tetragonal AlInP2(001) [zincblende (100)]/orthorhombic CoAsS(010); r2SCAN+rVV10 with HSE06 band edges; valence band step from CoAsS to AlInP2 0.233 eV; conduction band step from CoAsS to AlInP2 0.635 eV
PtGa2/AlSb(110); r2SCAN with HSE06 band edges (remark: this method failed a lab check: a barrier's change between two contacts on one III–V crystal; this method failed a lab check: a barrier's change between two nitrides or other such compounds on Si or Ge); ΦBn 0.899 eV; ΦBp 0.673 eV
Nb(110) on LaScO3(001) (orthorhombic perovskite structure); r2SCAN+rVV10; interfacial separation 1.85 Å
tetragonal NbP(101)/orthorhombic TaVO5(010) stack; r2SCAN+rVV10 with HSE06 band edges (remark: this method failed a lab check: a barrier's change between two metals on one substrate); ΦBn 0.0181 eV; ΦBp 3.48 eV
rhombohedral PdCoO2(01-12)/tetragonal GeO2(110) stack; r2SCAN+rVV10 with HSE06 band edges (remark: this method failed a lab check: a barrier's change between two metals on one substrate); ΦBn 0.264 eV; ΦBp 3.49 eV
hexagonal C(0001)/hexagonal WS2(0001) stack; r2SCAN+rVV10 with HSE06 band edges (remark: this method failed a lab check: a barrier's change between two metals on one substrate); ΦBn 0.391 eV; ΦBp 1.11 eV
P-6m2 MoC(10-10) on Fm-3m Al(100), fit 2; r2SCAN+rVV10; interfacial work of separation 4.39 J m⁻²; smallest cross-interface atomic separation 2.07 Å; CPD 1.17 eV
trigonal CaCd2P2(0001)/t-HfO2(001) interface, fit 2; r2SCAN+rVV10; interfacial work of separation 0.709 J m⁻²; smallest cross-interface atomic separation 2.31 Å; interface dipole barrier -0.619 eV